| Formula | System | Functional | Net spin on the atom (in its Voronoi cell) [electrons] |
|---|---|---|---|
| Si-I | Ge–Fe defect pair (Ge_{Si}–Fe_{i}), charge +1, spin 3/2, about Cs symmetry, nucleus: Si with 4 Si at 2.33 to 2.39 Å and 1 Fe at 2.47 Å, 2.47 Å from the atom with the most spin | DD-PBE0 on HSE06 geometries | 0.029 |